Simulation summary

TaNb (P21/m), (100) surface, 11.2 Å film / GGA-PBEsol / work function 4.02 eV
As3Ga2In (Cm, no. 8) / r²SCAN / volume 24.5 Å³/atom